Pd3Pt2 (I4/mmm) by GGA-PBEsol → density 16.03 g/cm³, states at Fermi level 2.05 per eV per atom
Ba5O6Sr (C2/m) by GGA-PBEsol → density 6.02 g/cm³, energy above competing phases 11 meV/atom
Bi3InSe8Sn2 (C2/m) by r2SCAN+rVV10 → density 6.91 g/cm³, cohesive energy 3.22 eV/atom [measured: density 6.954 g/cm³ (monoclinic, calculated from X-ray cell)]
BaPtSb (P-6m2) by r2SCAN+rVV10 → density 8.57 g/cm³, energy above competing phases -52 meV/atom, cohesive energy 4.79 eV/atom, states at Fermi level 0.60 per eV per atom
Al3Hf2Li (R-3m) by r²SCAN → density 7.22 g/cm³, energy above competing phases 52 meV/atom, cohesive energy 4.54 eV/atom, states at Fermi level 0.34 per eV per atom
C2MoPu (Pnma) by r²SCAN → density 11.59 g/cm³, energy above competing phases -28 meV/atom, cohesive energy 6.31 eV/atom, states at Fermi level 0.17 per eV per atom
Ag2I6KPr (C2) by r2SCAN+rVV10 → density 4.81 g/cm³, energy above competing phases 62 meV/atom
B3Cr5 (I4/mcm) by r²SCAN → density 6.73 g/cm³, energy above competing phases 39 meV/atom, cohesive energy 4.78 eV/atom, states at Fermi level 0.70 per eV per atom